reaction Mo((CH3)3CN)2(N(CH3)2)2* → Mo(CH3C(CH2)(CH3)N)((CH3)3CN)(N(CH3)2)2* + H* on Mo(321) precovered with 7.8 H per nm², 1.67 nm² surface supercell by RPBE//rev-vdW-DF2 (remark: the reactant is unbound in this method, so this means little) => forward barrier E$_{a}$,fwd, referenced to the adsorbed reactant 0.64 eV
HCOOH* → HCO* + OH* on CH$_{2}$CHCH$_{2}$-precovered Ir(211) (1.8 CH$_{2}$CHCH$_{2}$/nm²), 1.09 nm² surface supercell by rev-vdW-DF2 (remark: this method missed its lab check on clean surfaces' barriers) => forward barrier E$_{a}$,fwd, referenced to the adsorbed reactant 0.50 eV, reverse barrier height, E$_{b}$,rev, from products at infinite separation on the surface 1.23 eV, transition-state destabilization relative to the clean surface, both energies referenced to the gas (positive = less stable) 0.04 eV